OH-terminated α-cristobalite SiO<sub>2</sub>(101) bearing 4.9 single Si–OH groups per square nanometer, C atom (in C2HO3Ru; bonded to O and Ru; one of 2 alike) of the adsorbed product of the step O-Ru(C5H5)(CO)2* + H2O → O-Ru(OH)(CO)2* + CpH (earlier: RuCpEt(CO)2 binds at O-H and loses Et as C2H6), adsorption density 0.61 nm⁻² by PBEsol ΔSCF on r2SCAN+rVV10 geometries (remark: not checked against measurements; the product may have lower forms; less sure, as electrons probably drifted into a level that the hole pulls down) => core-level C 1s binding-energy shift (relative to C bonded to O and Ru in gaseous RuCpEt(CO)2) 1.19 eV
isolated Pd⁰–Cd⁰ atom pair, lowest-energy electronic solution found, vs. two non-interacting atoms by scalar-relativistic PBE0 (remark: not checked against measurements) => interaction energy (0.35 Å apart) 8600.3 eV, interaction energy (0.4 Å apart) 5909.7 eV, interaction energy (0.45 Å apart) 4247.8 eV, interaction energy (0.5 Å apart) 3152.2 eV, interaction energy (0.6 Å apart) 1799.1 eV, interaction energy (0.7 Å apart) 1025.7 eV
amorphous TiO2 with 4.1 OH per nm², reaction O-H* + HfCl4 → O-HfCl3* + HCl at a full inhibitor layer of butylphosphonic acid (bound by BuPO3H2 + OH* → PC4H10O3* + H2O; 3.4 per nm²), 1.46 nm² cell, gas at 10 Pa by transition-state theory on HSE06-D3(BJ)//r2SCAN+rVV10 (remark: not checked against measurements; a surface atom is drawn up, over an unknown barrier; from a constrained structure, not a true saddle; one patch of a glass that a learned potential made; with estimated vibrations) => log10 of the rate constant of the reaction from the adsorbed state in s⁻¹ (250 °C) -19.1
Rh in Fm-3m, C trapped at a vacancy, C next to 5 Rh, including the vacancy's formation, C taken from CH4 with release of H2 by r²SCAN (remark: not checked against measurements) => solution energy (without zero-point energy) 3.63 eV, solution energy (with zero-point energy) 3.06 eV
HfF<sub>4</sub>(100) slab, top Hf atom (originally bonded to 6 F) carrying 4 Br (the surface has 4 F fewer), cell area 1.52 nm² by r2SCAN+rVV10 (remark: a state may be metastable) => Bader charge of the Hf atom 2.43 e, total Bader charge of the ligands -2.21 e, outward displacement of the Hf atom 1.47 Å, length of the Hf atom's shortest bond to the surface 2.12 Å, number of the Hf atom's remaining bonds to the surface 2
the gas-phase reaction Ag(acac) → Ag + acac, acac: acetylacetonato by a collision-limit estimate on ωB97M(2)//PBE0-D3(BJ) (remark: not checked against measurements) => log10 of an upper bound on the high-pressure rate constant in s⁻¹ (200 °C) -9.4, log10 of an upper bound on the high-pressure rate constant in s⁻¹ (300 °C) -4.8, log10 of an upper bound on the high-pressure rate constant in s⁻¹ (400 °C) -1.5
surface-bound CH<sub>3</sub>C on the mixed Co/Si-terminated (110) plane of CoSi<sub>2</sub>, A = 1.21 nm² by optB88-vdW//rev-vdW-DF2 (remark: not checked against measurements; the surface itself rearranges) => mean formation energy per adsorbate (8.2 per nm², against CH4(g) and H2(g)) 1.95 eV, mean formation energy per adsorbate (9.9 per nm², against CH4(g) and H2(g)) 2.15 eV
the 180° domain wall on (010) in polar orthorhombic (Pca21) Hf0.5Zr0.5O2, with the tetragonal pattern kept and the polar layers shifted by half a cell, cations ordered in planes that alternate along c, at +1% biaxial strain across the polar axis by LDA on r2SCAN+rVV10 geometries (remark: not checked against measurements) => wall energy 333 mJ/m², barrier for the whole wall to move one step (with oxygen staying in its cation tetrahedron) 97.0 mJ/m²
amorphous Al2O3 with 7.2 OH per nm², reaction SiH3(nBu) → SiH2(nBu)* + H* (SiH3(nBu) = butylsilane), 1.11 nm² cell, gas at 10 Pa by transition-state theory on HSE06-D3(BJ)//r2SCAN+rVV10 (remark: r2SCAN+rVV10 missed its lab check on sticking probabilities; includes a surface proton's move; one patch of a glass that a learned potential made; the slab has a lower form; with estimated vibrations) => log10 of the rate constant of the reaction from the adsorbed state in s⁻¹ (250 °C) 2.0
amorphous In2O3, O atom (bonded to 4 In; 3.37 Å from the defect) at an O vacancy (charge +2; the missing O was bonded to 3 In; nearest metals In at 2.2 Å, In at 2.4 Å, In at 2.6 Å, In at 3.2 Å and In at 3.6 Å) by LAK on r2SCAN geometries (remark: such values missed their lab check; a learned potential made the glass) => quadrupole coupling C_Q of ¹⁷O -1.50 MHz
the gas-phase reaction MoOF4 → MoF4 + O by PBE0-D3(BJ) => Mo-O distance to the leaving ligand in the reactant 1.636 Å, total Wiberg-Mayer bond order to the leaving ligand 2.00, relaxed force constant of the bond that breaks 984 N/m, Bader charge on the leaving ligand in the reactant -0.69 e, electronic dissociation energy to unrelaxed fragments 702 kJ/mol
Ru (0001), bare, bis(cyclopentadienyl)ruthenium adsorbed on a full inhibitor layer of butanal (bound by butanal → C4H7O* + ½ H2; 3.8 per nm²), supercell area of 1.57 nm² by r2SCAN+rVV10 => shortest distance from the molecule's H to an inhibitor's O 2.51 Å, height of the precursor's Ru above the undisturbed layer's top heavy atom 2.3 Å, net Bader charge of the adsorbed molecule 0.02 e